PBEsol on HSE06 geometries gives the (Mg_B–N_B) defect complex in h-BN (space group P63/mmc, hexagonal) (at the measured lattice, charge +2, spin 1/2, about C1 symmetry, nucleus: Mg with 4 N at 1.94 to 2.11 Å, part of the defect, 1.97 Å from the atom with the most spin) an e²qQ/h for ²⁵Mg of -12.7 MHz and a Voronoi spin population of the atom of 0.004 electrons. PBEsol on HSE06 geometries predicts that a Ni_Mg center in MgO (charge -1, spin 1/2, about D2h symmetry, nucleus: Mg with 6 O at 2.05 to 2.11 Å, 4.2 Å from the atom with the most spin, mean of 2 alike) (remark: not a gapped ground state in this method) has an e²qQ/h for ²⁵Mg of -1.64 MHz and a Voronoi spin population of the atom of 0.004 electrons.